Calculated properties

- HfZr2Ge2O10 (R-3m): MACE-MPA-0 (machine-learned potential) formation energy -2.58 eV/atom
- trigonal C2 N4 Nb3 Ta3 (P-3m1): GGA-PBEsol formation energy -0.96 eV/atom
- SrNi5 (P6/mmm): DFT-LDA (remark: doubtful) formation energy -0.02 eV/atom
- hexagonal Ge1 O4 Si1 (P63mc): r2SCAN+rVV10 formation energy -2.31 eV/atom
- cubic Al2 As1 P1 (F-43m): r²SCAN formation energy -0.68 eV/atom
- monoclinic Ge1 Ni1 Pt1 Si1 (P21/m): AM05 formation energy -0.52 eV/atom
- Rb2TlFeF6 (Fm-3m): PBE+U formation energy -2.73 eV/atom
- trigonal Al3 As1 P1 Sb1 (P3m1): r²SCAN formation energy -0.48 eV/atom
- tetragonal Cu1 F6 Mn1 V1 (P42nm): r²SCAN formation energy -2.66 eV/atom
- monoclinic As1 In7 P6 (Cm): GGA-PBE (remark: doubtful: it includes the strain energy of another functional's geometry) formation energy -0.25 eV/atom
- MgZnF4 (I41/amd): GGA-PBE formation energy -2.77 eV/atom
- MgSr2TeO6 (P4/mmm): SevenNet-0 (machine-learned potential) formation energy -2.14 eV/atom
- monoclinic Mg1 O2 Sn1 (P21/m): DFT-LDA (remark: doubtful: it includes the strain energy of another functional's geometry) formation energy -1.88 eV/atom
- orthorhombic Co1 Cu1 Pt1 Ti1 (Pmmm): MACE-MPA-0 (machine-learned potential) formation energy -0.47 eV/atom
- tetragonal Al1 Co1 Ni1 Ti1 (P4mm): MACE-MPA-0 (machine-learned potential) formation energy -0.54 eV/atom
- monoclinic Co3 Pt2 (C2/m): r2SCAN+rVV10 (remark: doubtful: it includes the strain energy of another functional's geometry) formation energy -0.09 eV/atom
- rhombohedral Ga2 In3 P1 Sb4 (R3m): PBE+D4 (remark: doubtful: it includes the strain energy of another functional's geometry) formation energy -0.07 eV/atom
- monoclinic Al1 Ga7 N8 (Cm): MACE-MPA-0+D3(BJ) (machine-learned potential) formation energy -0.75 eV/atom
- tetragonal Ba2 Hf1 Te4 (I4/mmm): GGA-PBE (remark: doubtful: it includes the strain energy of another functional's geometry) formation energy -1.26 eV/atom
- monoclinic S1 Te7 W4 (Cm): PET-OMat-S (machine-learned potential) (remark: doubtful: it includes the strain energy of another functional's geometry) formation energy -0.15 eV/atom
- orthorhombic Al1 As3 Ga1 In1 (Imm2): r²SCAN formation energy -0.48 eV/atom
- cubic Ba2AlTaO6 (barium aluminum tantalate) (Fm-3m): r2SCAN+rVV10 formation energy -3.38 eV/atom
- tetragonal Gd1 Ge2 Hf2 (I4/mmm): PET-OMat-S (machine-learned potential) formation energy -0.59 eV/atom
- monoclinic As2 B3 Sb1 (Cc): GGA-PBE formation energy 0.15 eV/atom